DFT results

Within HISS, Ga replacing In adjacent to the In vacancy in bixbyite In2O3 (Ia-3) (first In site 6-coordinate by O, mean 2.19 Å, second In site 6-coordinate by O, mean 2.19 Å, spin-only moments 2 μB (charge +1) and 1 μB (charge 0)) (remark: the same atoms are lower as another defect; such values missed their lab check) is found to have a free-to-bound emission linewidth at 0 K (electron capture in charge state +1) of 0.50 eV.

Ge replacing Si adjacent to Na at an interstitial site in α-quartz SiO2 (total magnetization (μB): 1 for q = 0, 0 for q = -1, metastable minimum for q = -1) was studied in HSE06 hybrid DFT (remark: one charge is never the lowest (negative U); such values missed their lab check), where its emission FWHM at 0 K for hole capture in charge state -1 equals 0.69 eV.

Mg replacing Hf adjacent to the O vacancy in monoclinic HfO2 (at the O site with 3 Hf neighbors (average distance 2.08 Å), spin moment 0 μB in the 0 charge state and 1 μB in the -1 charge state, with the 0 charge state in a metastable structure) was studied in r2SCAN meta-GGA (remark: the host also self-traps holes; such values missed their lab check), where its emission FWHM at 0 K for hole capture in charge state -1 equals 0.51 eV.

Within DD-r²SCAN, N replacing C adjacent to the C vacancy in 4H-SiC (at the h site of C and the k site of C, spin moment 1 μB in charge state +2 and 0 μB in charge state +1) (remark: a lower electronic state was found; the pair isn't bound at some charges; such values missed their lab check) is found to have an emission FWHM at 0 K for hole capture in charge state +1 of 0.41 eV.

Within HISS, Zn replacing Ga adjacent to the Ga vacancy in wurtzite GaN (M_tot = 1 μ_B at q = +1, M_tot = 0 μ_B at q = 0) (remark: the same atoms are lower as another defect; such values missed their lab check) is found to have a free-to-bound emission linewidth at 0 K (electron capture in charge state +1) of 0.45 eV and an emission FWHM at 0 K for hole capture in charge state 0 of 0.43 eV.

Within HISS, an oxygen divacancy in α-Al2O3 (M_tot = 1 μ_B at q = -1, M_tot = 0 μ_B at q = -2) (remark: such values missed their lab check) is found to have an emission FWHM at 0 K for hole capture in charge state -2 of 0.65 eV.

Sc on Al's site next to a vacancy of Al in wurtzite AlN (P63mc) (net spin 1 μB at charge -2 and 0 μB at charge -3, in a metastable form at charge -2) was studied in HISS (remark: such values missed their lab check), where its free-to-bound emission linewidth at 0 K (electron capture in charge state -2) equals 0.57 eV and its emission FWHM at 0 K for hole capture in charge state -3 equals 0.56 eV.

B replacing Si adjacent to O replacing N in β-Si3N4 (at the N site with 3 Si neighbors (average distance 1.74 Å), spin moment 1 μB in the -1 charge state and 0 μB in the -2 charge state, with the -2 charge state in a metastable structure) was studied in HISS (remark: one charge is never the lowest (negative U); the pair isn't bound at some charges; such values missed their lab check), where its emission FWHM at 0 K for hole capture in charge state -2 equals 0.88 eV.

Y replacing Zr adjacent to the O vacancy in ordered Hf0.5Zr0.5O2 (Pc) (O site, 1 Hf + 2 Zr neighbours at a mean 2.11 Å, net moment 0 μB at charge +1 and 1 μB at charge 0) was studied in DD-r²SCAN (remark: such values missed their lab check), where its free-to-bound emission linewidth at 0 K (electron capture in charge state +1) equals 0.52 eV.

Hf on Ga's site in zinc-blende GaP (F-43m) (net spin 0 μB at charge +1 and 1 μB at charge 0) was studied in HISS (remark: such values missed their lab check), where its free-to-bound emission linewidth at 0 K (electron capture in charge state +1) equals 0.13 eV and its emission FWHM at 0 K for hole capture in charge state 0 equals 0.13 eV.

Within HSE06 hybrid DFT, Bi on a lattice site adjacent to interstitial Si in c-Si (total magnetization (μB): 0 for q = +1, 1 for q = 0, metastable minimum for q = 0) (remark: such values missed their lab check) is found to have a free-to-bound emission linewidth at 0 K (electron capture in charge state +1) of 0.08 eV and an emission FWHM at 0 K for hole capture in charge state 0 of 0.09 eV.

Within HSE06 hybrid DFT, Au replacing Si in zinc blende Si0.5Ge0.5 (F-43m) (ordered-alloy cell, N↑ − N↓ equivalent to 1 μB with defect charge 0 and 0 μB with defect charge -1) (remark: the spin is unsure; such values missed their lab check) is found to have a free-to-bound emission linewidth at 0 K (electron capture in charge state 0) of 0.10 eV and an emission FWHM at 0 K for hole capture in charge state -1 of 0.08 eV.

Within DD-r²SCAN, H at an interstitial site adjacent to interstitial O in β-Ga2O3 (total magnetization (μB): 1 for q = 0, 0 for q = -1, metastable minimum for q = -1) (remark: one charge is never the lowest (negative U); the host also self-traps holes; such values missed their lab check) is found to have an emission FWHM at 0 K for hole capture in charge state -1 of 0.52 eV.

Within DD-r²SCAN, Cu on Y's site in cubic Y2O3 (Ia-3) (on the Y site with 6 O neighbours at a mean 2.28 Å, net spin 2 μB at charge +2 and 1 μB at charge +1) (remark: the same atoms are lower as another defect; such values missed their lab check) is found to have a free-to-bound emission linewidth at 0 K (electron capture in charge state +2) of 0.54 eV.

Se on C's site in C (Fd-3m) (net spin 0 μB at charge +2 and 1 μB at charge +1) was studied in HSE06 hybrid DFT (remark: such values missed their lab check), where its emission FWHM at 0 K for hole capture in charge state +1 equals 0.40 eV.

As on Ge's site next to P on Ge's site in diamond-cubic Ge (Fd-3m) (net spin 1 μB at charge +1 and 0 μB at charge 0, in a metastable form at charge 0) was studied in DD-r²SCAN (remark: the pair isn't bound at some charges; such values missed their lab check), where its free-to-bound emission linewidth at 0 K (electron capture in charge state +1) equals 0.08 eV and its emission FWHM at 0 K for hole capture in charge state 0 equals 0.12 eV.